First-principles data

Q: What does LAK on r2SCAN geometries give for an In atom (bonded to 6 O; 2.74 Å from the defect) at interstitial H (charge -1; as a hydroxyl; nearest metals In at 2.6 Å, Zn at 2.6 Å, Ga at 2.7 Å, In at 2.7 Å and In at 2.7 Å) in a-InGaZnO₄ (remark: such values missed their lab check, which had only other elements; a learned potential made the glass; metals trap two of the electrons, and in HSE06 such forms are almost never as stable as charge +1)?
A: The ¹¹⁵In nuclear quadrupole coupling constant (C_Q) is -191 MHz.

Task: estimate the LAK on r2SCAN geometries result for an In atom (bonded to 5 O; to 6 O without the defect; 2.58 Å from the defect) at interstitial H (charge -1; as a hydroxyl; nearest metals In at 2.6 Å, Zn at 2.6 Å, In at 2.6 Å, Zn at 2.7 Å and In at 2.9 Å) in amorphous In-Zn oxide (In:Zn = 1:1) (remark: such values missed their lab check, which had only other elements; a learned potential made the glass; it may ionize in a larger cell; metals trap two of the electrons, and in HSE06 such forms are almost never as stable as charge +1).
Answer: ¹¹⁵In nuclear quadrupole coupling constant (C_Q) -155 MHz

Q: What does r2SCAN meta-GGA give for an In atom (bonded to 5 O; 3.88 Å from the defect) at an O vacancy (charge 0; the missing O was bonded to 3 In; nearest metals In at 1.3 Å, In at 1.9 Å, In at 2.5 Å, In at 3.6 Å and In at 3.6 Å) in amorphous In-Ga-Zn oxide (In:Ga:Zn = 10:1:1) (remark: such values missed their lab check, which had only other elements; a learned potential made the glass; includes a lasting rearrangement of the glass)?
A: The ¹¹⁵In nuclear quadrupole coupling constant (C_Q) is 138 MHz and the quadrupolar asymmetry parameter ηQ is 0.88.

Q: What does LAK on r2SCAN geometries give for an In atom (bonded to 6 O; 3.46 Å from the defect) at interstitial H (charge -1; as a hydroxyl; nearest metals Zn at 2.4 Å, Ga at 2.9 Å, In at 2.9 Å, In at 2.9 Å and In at 3.0 Å) in amorphous In-Ga-Zn oxide (In:Ga:Zn = 2:1:1) (remark: such values missed their lab check, which had only other elements; a learned potential made the glass; it may ionize in a larger cell; metals trap two of the electrons, and in HSE06 such forms are almost never as stable as charge +1)?
A: The ¹¹⁵In nuclear quadrupole coupling constant (C_Q) is 108 MHz.

Task: estimate the r2SCAN meta-GGA result for an In atom (bonded to 5 O; 3.37 Å from the defect) at interstitial H (charge -1; as H on metal; nearest metals In at 1.8 Å, In at 2.0 Å, In at 2.9 Å, In at 3.0 Å and Ga at 3.0 Å) in In-Ga-Zn oxide (amorphous, 4:1:1 metal atomic ratio) (remark: such values missed their lab check, which had only other elements; a learned potential made the glass; usually not the lowest form at this charge).
Answer: ¹¹⁵In nuclear quadrupole coupling constant (C_Q) -126 MHz and quadrupolar asymmetry parameter ηQ 0.63

Q: What does LAK on r2SCAN geometries give for an In atom (bonded to 5 O; to 6 O without the defect; 2.44 Å from the defect) at interstitial H (charge +1; as a hydroxyl; nearest metals Zn at 2.3 Å, In at 2.4 Å, Ga at 2.5 Å, Zn at 2.7 Å and In at 3.0 Å) in In-Ga-Zn oxide (amorphous, 4:2:3 metal atomic ratio) (remark: such values missed their lab check, which had only other elements; a learned potential made the glass; includes a lasting rearrangement of the glass)?
A: The ¹¹⁵In nuclear quadrupole coupling constant (C_Q) is -260 MHz.

Task: estimate the HSE06 on r2SCAN geometries result for an In atom (bonded to 6 O; 3.24 Å from the defect) at interstitial H (charge -1; as H on metal; nearest metals In at 1.9 Å, In at 1.9 Å, In at 2.1 Å, In at 3.0 Å and In at 3.2 Å) in amorphous In-Zn mixed oxide with a molar In-to-Zn ratio of 5:1 (remark: such values missed their lab check, which had only other elements; a learned potential made the glass; usually not the lowest form at this charge; the sign means little, as η is near 1).
Answer: ¹¹⁵In nuclear quadrupole coupling constant (C_Q) 196 MHz

Task: estimate the r2SCAN meta-GGA result for an In atom (bonded to 6 O; 3.95 Å from the defect) at an O vacancy (charge 0; the missing O was bonded to 3 In; nearest metals In at 1.9 Å, In at 2.4 Å, In at 3.1 Å, In at 3.7 Å and In at 3.8 Å) in a-In₂O₃ (remark: such values missed their lab check, which had only other elements; a learned potential made the glass; the structure isn't a minimum in HSE06; it may ionize in a larger cell; includes a lasting rearrangement of the glass).
Answer: ¹¹⁵In nuclear quadrupole coupling constant (C_Q) -322 MHz and quadrupolar asymmetry parameter ηQ 0.43

Task: estimate the HSE06 on r2SCAN geometries result for an In atom (bonded to 5 O at 2.05 to 2.29 Å) in In-Ga-Zn oxide (amorphous, 2:1:2 metal atomic ratio) (pristine, quenched model 1) (remark: such values missed their lab check, which had only other elements; a learned potential made the glass).
Answer: ¹¹⁵In nuclear quadrupole coupling constant (C_Q) -175 MHz

Task: estimate the LAK on r2SCAN geometries result for an In atom (bonded to 5 O at 2.04 to 2.29 Å) in In-Ga-Zn oxide (amorphous, 3:1:2 metal atomic ratio) (pristine, quenched model 2) (remark: such values missed their lab check, which had only other elements; a learned potential made the glass).
Answer: ¹¹⁵In nuclear quadrupole coupling constant (C_Q) 210 MHz

Task: estimate the r2SCAN meta-GGA result for an In atom (bonded to 5 O; 3.46 Å from the defect) at interstitial H (charge +1; as a hydroxyl; nearest metals Ga at 2.5 Å, In at 2.7 Å, Ga at 2.9 Å, Ga at 3.2 Å and In at 3.2 Å) in amorphous In-Ga mixed oxide with a molar In-to-Ga ratio of 3:1 (remark: such values missed their lab check, which had only other elements; a learned potential made the glass).
Answer: ¹¹⁵In nuclear quadrupole coupling constant (C_Q) 302 MHz and quadrupolar asymmetry parameter ηQ 0.69

Q: What does HSE06 on r2SCAN geometries give for an In atom (bonded to 5 O at 2.03 to 2.24 Å) in In-Ga-Zn oxide (amorphous, 5:1:3 metal atomic ratio) (pristine, quenched model 3) (remark: such values missed their lab check, which had only other elements; a learned potential made the glass)?
A: The ¹¹⁵In nuclear quadrupole coupling constant (C_Q) is -168 MHz.

Q: What does LAK on r2SCAN geometries give for an In atom (bonded to 5 O; 3.99 Å from the defect) at interstitial H (charge -1; as a hydroxyl; nearest metals In at 2.6 Å, Ga at 2.6 Å, In at 2.6 Å, Ga at 2.9 Å and Ga at 3.3 Å) in In-Ga-Zn oxide (amorphous, 1:2:1 metal atomic ratio) (remark: such values missed their lab check, which had only other elements; a learned potential made the glass; metals trap two of the electrons, and in HSE06 such forms are almost never as stable as charge +1; includes a lasting rearrangement of the glass)?
A: The ¹¹⁵In nuclear quadrupole coupling constant (C_Q) is -158 MHz.

Q: What does r2SCAN meta-GGA give for an In atom (bonded to 5 O and 1 H; to 5 O without the defect; 2.23 Å from the defect) at an O vacancy holding two H (charge 0; as two H on metals; the missing O was bonded to 1 In and 3 Zn; nearest metals Zn at 1.9 Å, Zn at 1.9 Å, In at 2.1 Å, Zn at 2.2 Å and In at 3.6 Å) in amorphous In-Ga-Zn oxide (In:Ga:Zn = 5:1:6) (remark: such values missed their lab check, which had only other elements; a learned potential made the glass)?
A: The ¹¹⁵In nuclear quadrupole coupling constant (C_Q) is 164 MHz and the quadrupolar asymmetry parameter ηQ is 0.42.

Task: estimate the HSE06 on r2SCAN geometries result for an In atom (with a share of the trapped electrons; neighbours O at 2.12, 2.23, 2.25 and 2.28 Å; H at 2.03 Å; nearest metal Ga at 2.76 Å; 1.98 Å from the defect) at an O vacancy holding one H (charge -1; as H on metal; the missing O was bonded to 3 In and 1 Ga; nearest metals Ga at 1.4 Å, In at 2.0 Å, In at 2.5 Å, In at 3.6 Å and Ga at 3.9 Å) in In-Ga-Zn oxide (amorphous, 3:1:1 metal atomic ratio) (remark: such values missed their lab check, which had only other elements; a learned potential made the glass; metals trap two of the electrons, and in HSE06 such forms are almost never as stable as charge +1).
Answer: ¹¹⁵In nuclear quadrupole coupling constant (C_Q) 230 MHz and quadrupolar asymmetry parameter ηQ 0.52